r2SCAN predicts that an In atom (bonded to 6 O; 3.32 Å from the defect) at interstitial H (charge -1; as a hydroxyl; nearest metals Ga at 2.5 Å, In at 2.5 Å, In at 2.6 Å, In at 2.7 Å and Zn at 2.8 Å) in amorphous oxide with a metal composition of In:Ga:Zn = 1:1:4 (remark: such values missed their lab check, which had only other elements; a learned potential made the glass; it may ionize in a larger cell; metals trap two of the electrons, and in HSE06 such forms are almost never as stable as charge +1; includes a lasting rearrangement of the glass) has a quadrupole coupling C_Q of ¹¹⁵In of 225 MHz and a field-gradient asymmetry η of 0.52.
r2SCAN-D4/SMD//B3LYP-D4 with no outer waters and a literature proton hydration energy gives the aqueous half-reaction [MnCl4(H2O)2]⁻ + e⁻ ⇌ [MnCl4]²⁻ + 2 H2O (remark: the same calculation in ωB97M-V/SMD missed its lab check; the method's mean absolute error on like measurements is 0.26 V) a standard reduction potential vs SHE of 0.80 V.
LDA on r2SCAN+rVV10 geometries predicts that a free-standing (112) film of 8 cation layers cut from tetragonal (P42/nmc) HfO2 (indexed on a 3.6 × 3.6 × 5.2 Å cell, with 2 × (O replaced by 2 F) on each face per 36 Å² cell) (remark: not checked against measurements; it may have no barrier to the lower form; only metastable) has a surface energy (mean of both faces, relative to the crystal and free HF and H2O at 0 K) of -0.5 J/m², an energy relative to the bulk monoclinic (P21/c) phase and free HF and H2O at 0 K of -24.9 meV per cation, an energy change from the bare film (per O replaced by 2 F, taking up HF and giving off H2O, negative if favorable) of -2.728 eV and a magnitude of the difference between its faces' vacuum levels of 0.03 eV.
r2SCAN+rVV10 predicts that a C atom (bonded to 3 H and N; one of 2 alike) of gaseous 2-dimethylaminoethanol (Hdmae) (isolated molecule) has a shortest bond length C-H of 1.09 Å, a longest bond length C-H of 1.10 Å and a bond length C-N of 1.45 Å.
r2SCAN + a Boltzmann size-effect model gives A15 Mo₃Al ((111) top surface, current in that plane and perpendicular to [10-1], single crystal with fully diffuse surfaces) (remark: not checked against measurements; its bulk resistivity comes from a calculation that missed its lab check) a square-wire resistivity at 295 K (5 nm wide) of 47.3 μΩ cm, a square-wire resistivity at 295 K (10 nm wide) of 33.8 μΩ cm and a square-wire resistivity at 295 K (20 nm wide) of 27.1 μΩ cm.
HSE06//r2SCAN+rVV10 predicts that the reaction N(surface) + 3/2 F2(g) → 3 F(surface) + 1/2 N2(g) on AlN(10-10), with one F on each top Al and one H on each top N, after replacing 3.2 N per nm² by 3 F each (0.93 nm² cell) (remark: not checked against measurements; a rebuilt layer, which a real surface needn't reach) has a mean reaction energy (from zero up to this coverage) of -9.96 eV.
PBEsol ΔSCF on r2SCAN+rVV10 geometries predicts that a Si atom (bonded to C and 3 Cl) of intact adsorbed Si(nPr)Cl3 on bare Mo(110) (coverage 0.89 per nm²) (remark: its lab check passed, but had no case like this; at best metastable, as a reacted form is lower) has a core-level Si 2p3/2 binding energy (from the Fermi level, calibrated to one measured line) of 102.65 eV.
r2SCAN predicts that the Oᵢ-Si_Ga complex in IGZO (space group No. 10) (with its cations ordered, in its lowest form at each charge) (remark: not checked against measurements) has a transition level above valence band (+1/-1) of 1.05 eV, a pressure coefficient of the transition level's height above the valence band (+1/-1) of -13 meV/GPa and a pressure coefficient of the transition level's depth below the conduction band (+1/-1) of 33 meV/GPa.
transition-state theory on r2SCAN+rVV10 gives the reaction N-H* + SiMe3(NMe2) → N-SiMe3* + HNMe2 (SiMe3(NMe2) = (dimethylamino)trimethylsilane) on amorphous Si₂N₂O with surface coverages of 1.7 nm⁻² for NH₂, 3.4 nm⁻² for OH and 3.4 nm⁻² for NH (1.18 nm² cell, gas at 10 Pa) (remark: this method missed its lab check on sticking probabilities; its edge-sharing tetrahedra may be unusually reactive; one patch of a glass that a learned potential made; the slab has a lower form; with estimated vibrations) a log10 of the prefactor of the reaction from the adsorbed state in s⁻¹ (250 °C) of 11.4 and a log10 of the rate constant of the reaction from the adsorbed state in s⁻¹ (250 °C) of -0.6.
r2SCAN + a Boltzmann size-effect model gives TiNi₂Cu (space group No. 59) ((111) top surface, current along [10-1], single crystal with fully diffuse surfaces, with the a axis shorter than b) (remark: not checked against measurements; its bulk resistivity comes from a calculation that missed its lab check) a square-wire resistivity at 295 K (5 nm wide) of 55.6 μΩ cm, a square-wire resistivity at 295 K (10 nm wide) of 37.0 μΩ cm and a square-wire resistivity at 295 K (20 nm wide) of 27.8 μΩ cm.
r2SCAN+rVV10//rev-vdW-DF2 gives the reaction CH2CH* → CH2* + CH* on Co/Si-terminated CoSi(100) (remark: the same calculation in rev-vdW-DF2 missed its lab check; the slab's lower magnetic state isn't used) an activation barrier from the adsorbed reactant of 1.65 eV.
one-shot HSE06 on r2SCAN+rVV10 orbitals and geometries predicts that a freestanding 6-cation-layer (100) slab cleaved from bulk C2/m β-Ga₂O₃ (indexed on a 12.2 × 3.0 × 5.8 Å cell, at +2% biaxial strain, bare) (remark: not checked against measurements; the k-mesh can miss a band edge) has an electron affinity (from the bulk band edge, mean of both faces) of 4.12 eV.
DD-PBE0 predicts that F on O's site in amorphous Ga-Zn oxide (Ga:Zn = 2:1) (at an O site originally bonded to Zn at 1.93 Å, Ga at 1.93 Å, Ga at 1.95 Å, Zn at 2.08 Å, Fermi level at the conduction band minimum, against ½F2 and ½O2) (remark: a learned potential made the glass; not checked against measurements; one site in one model; may include the glass's own relaxation) has a formation energy (charge +1) of 0.44 eV and a formation energy (charge -1) of -0.33 eV.
PBE0-D3(BJ)//ωB97X-D3(BJ) predicts that gaseous ReOBr⁻ (doublet, anion of: bromooxorhenium) has an electronic energy of the quartet relative to the doublet of 0.18 eV.
HSE06 gives vacant O site near the boundary between non-crystalline Al₂O₃ and non-crystalline InGa₃Zn₂O₈ (0.8 Å into the amorphous InGa3Zn2O8 from interface 2, at a site bonded to 1 Al + 2 Ga) (remark: one site in one model; shallow levels aren't counted; a lower structure may be missing) a stable charge across the gap of amorphous InGa3Zn2O8 of 2 e.
r2SCAN gives an O atom (bonded to 3 In at 2.02 to 2.11 Å) in amorphous oxide with a metal composition of In:Ga:Zn = 5:1:3 (defect-free, quenched sample 2) (remark: such values missed their lab check; a learned potential made the glass) a quadrupole coupling C_Q of ¹⁷O of 4.28 MHz and a field-gradient asymmetry η of 0.66.
r2SCAN with HSE06 band edges + a polaron self-interaction correction predicts that Mg on Hf's site in HfZrO4 (space group P-1) (an ordered alloy) (remark: a charge may not be stable) has a zero phonon line (electron capture at charge -1) of 4.18 eV, a relaxation energy (electron capture at charge -1) of 1.23 eV, a mean phonon energy (electron capture at charge -1) of 55 meV, a lower bound on the Huang Rhys factor (electron capture at charge -1) of 22.4, a classical barrier to nonradiative capture (electron capture at charge -1) of 1.78 eV and an emission width at 300 K (electron capture at charge -1) of 0.69 eV.
PBE0-D3(BJ) predicts that the gas-phase reaction Cu(nacnac)(py) → Cu(nacnac) + pyridine (nacnac: N,N'-dimethyl-2,4-pentanediiminato, py: pyridine) has a Cu-N distance to the leaving ligand in the reactant of 1.910 Å, a total Wiberg-Mayer bond order to the leaving ligand of 0.34, a relaxed force constant of the bond that breaks of 142 N/m, a Bader charge on the leaving ligand in the reactant of -0.02 e and an electronic dissociation energy to unrelaxed fragments of 128 kJ/mol.
r2SCAN+rVV10//rev-vdW-DF2 gives the reaction Ti(CH3CH(CH3)O)4(g) + 2 SiH2I2(g) → TiSi2(s) + 4 CH3C(CH3)O(g) + 2 H2(g) + 4 HI(g) (remark: this method missed its lab check, putting depositions too far uphill) an electronic reaction energy of 8.62 eV, a reaction free energy with each gas at 1 bar (200 °C) of 2.94 eV, a reaction free energy with each gas at 1 bar (300 °C) of 1.94 eV and a reaction free energy with each gas at 1 bar (400 °C) of 0.93 eV.
transition-state theory on r2SCAN+rVV10 gives a single Ru adatom on Cu(111) with Sn in a quarter of its top layer (remark: not checked against measurements; functionals disagree on its spin; the added element's arrangement is assumed) a rate per path of hopping in the easiest direction (25 °C) of 11000 s⁻¹, a rate per path of hopping in the easiest direction (100 °C) of 530000 s⁻¹, a rate per path of hopping in the easiest direction (250 °C) of 4.3e+07 s⁻¹ and a rate per path of hopping in the easiest direction (400 °C) of 4.9e+08 s⁻¹.
optB88-vdW//rev-vdW-DF2 gives CH₂CH* on the N-terminated ε-TaN(101̄1) surface (remark: the same calculation in rev-vdW-DF2 missed its lab check) a formation energy (against CH4(g) and H2(g)) of 0.82 eV.
PBEsol predicts that AlN (wurtzite), B content 8.33% of cation sites ((0001) film at +2% biaxial strain, one quasi-random Al44B4N48 cell) (remark: not checked against measurements) has a lattice constant a of 3.131 Å and a lattice constant c of 4.851 Å.
DLPNO-CCSD(T)/CBS//B3LYP-D4 plus ωB97M-V/SMD solvation gives the breaking of the Si-N bond by OH⁻(aq) in SiN_x modeled as the cluster Si(OH)₃-NH₂ (no further explicit waters, etchant at 1 mol/L, associative path) (remark: this method missed its lab check; with so few waters the separated reactants lie too high, so the etchant seems too reactive; ωB97M-V's Si-N barriers are far below those from measured etch rates) a Gibbs energy barrier at 25 °C (largest rise from the reactants or any minimum reached first) of 90.9 kJ/mol and a log10 of the Eyring rate per bond in s⁻¹ (25 °C, 1 mol/L of etchant) of -3.1.
RPBE on rescaled rev-vdW-DF2 geometries predicts that substitutional Zn on one Al site 4.7 Å below the Al-terminated θ-CuAl₂(001) surface (remark: the same calculation in rev-vdW-DF2 missed its lab check on pure metals) has a substitution energy (Zn taken from solid Zn, Al returned to solid Al) of 0.24 eV.
r2SCAN molecular dynamics gives the recoil ejection of SiCl from the surface of Cl/Si(100) at a coverage of 6.8 nm⁻² (substrate initially bare with p(2×2) buckled dimers) (kick along the outward normal to the group SiCl as a whole, which has 3 Si-Si bonds to the surface and whose Si lies 1.94 Å below the highest atom, 1.18 nm² cell at 0 K, one trajectory after a recoil of 9.526 eV) a greatest force pulling the SiCl back of 4.79 eV/Å, a rise of the SiCl at the greatest force of 1.17 Å, an angle of its flight from the normal (as the SiCl comes clear) of 31 degrees, a kinetic energy of its lateral motion (as the SiCl comes clear) of 0.18 eV, a kinetic energy of its rotation and vibration (as the SiCl comes clear) of 0.52 eV and a kinetic energy of the slab (as the SiCl comes clear) of 1.09 eV.
r2SCAN+rVV10 gives the reaction MoO2Cl2 → MoO2Cl* + Cl* (dissociative adsorption) on unpassivated Ge(100) p(2×2) surface with buckled dimers (1.28 nm² cell) (remark: not checked against measurements) an adsorption energy before reaction (negative if bound) of -1.53 eV, a reaction energy (from the separated reactants to the product) of -1.90 eV and a reaction energy (from the separated reactants to the product, at the best site found) of -2.07 eV.
PBE0-D3(BJ) on r2SCAN+rVV10 geometries gives one N2 molecule in SiOCN glass (H atomic fraction 11%, model stoichiometry Si₄₀O₄₀N₁₈C₁₀H₁₄) (at one cell's bottleneck, in a ring of 9 Si, 2 C, 4 N and 3 O atoms, centred 1.93 Å from the nearest atom of the undisturbed glass, closest contact N to H 2.42 Å) (remark: not checked against measurements; the glass is a bond-switching model; for the intact gas, which may also react with the glass) a barrier to permeation (highest point of the easiest path through the glass, relative to the free gas) of 1.04 eV and a barrier to diffusion (highest point of the easiest path through the glass, relative to the lowest site) of 1.38 eV.
r2SCAN + Landauer transport gives Co substituting for Al at the Σ3 (111)[1-10] symmetric tilt grain boundary in CsCl-type RuAl (6.49 solute atoms per nm²) (remark: this method missed its lab check on pure metals' clean boundaries; what a magnetic solute adds depends strongly on the functional; may not be converged) a specific resistance added to the clean boundary's of 0.76 fΩ m², a specific resistance of 2.26 fΩ m², a mean electron reflection probability of 75.9 % and a Landauer conductance per area of 0.3352 ×10¹⁵ S/m².
r2SCAN+rVV10 gives the initially bare bixbyite Y₂O₃(111) surface at an adsorbed HF coverage of 0.5 nm⁻² (1.94 nm² cell) a mean Bader charge before the modification (surface O bonded to 1 H of the added atoms) of -1.44 e, a mean Bader charge after the modification (surface O bonded to 1 H of the added atoms) of -1.36 e, a mean length of the intact back bonds to Y before the modification (surface O bonded to 1 H of the added atoms) of 2.198 Å and a mean length of the intact back bonds to Y after the modification (surface O bonded to 1 H of the added atoms) of 2.417 Å.
r2SCAN predicts that a Zn atom (bonded to 4 O at 1.88 to 1.98 Å) in amorphous oxide with a metal composition of In:Ga:Zn = 2:1:1 (defect-free, quenched sample 7) (remark: such values missed their lab check; a learned potential made the glass) has a quadrupole coupling C_Q of ⁶⁷Zn of 13.3 MHz and a field-gradient asymmetry η of 0.88.
HSE06 ΔSCF on r2SCAN+rVV10 geometries gives a surface Al atom (bonded to 3 O, and to Cl of the adsorbate; 0.3 Å above the adsorbate-free surface's top heavy atom) beside reacted GeCl4 (split into Cl3Ge (on Al and O) and Cl (on Al)) on bare α-Al2O3(0001) (coverage 0.73 per nm²) (remark: its lab check passed, but had no case like this; other products may be lower) a core-level Al 2p3/2 binding-energy shift (relative to the substrate's own line) of 0.26 eV.
harmonic transition-state theory on RPBE//rev-vdW-DF2 predicts that Al(CH₃CH(CH₂)CH₃)3* + TiBr₄* → Al(CH₃CH(CH₂)CH₃)3Br* + TiBr₃* on the Al-terminated Al₃Ti(110) surface (remark: the program warned about an electronic state) has a log10 of the forward rate constant in s⁻¹ (200 °C, per site at unit coverages) of 12.9, a log10 of the forward rate constant in s⁻¹ (300 °C, per site at unit coverages) of 13.0, a log10 of the forward rate constant in s⁻¹ (400 °C, per site at unit coverages) of 13.1 and a log10 of the backward rate constant in s⁻¹ (300 °C, per site at unit coverages) of 9.7.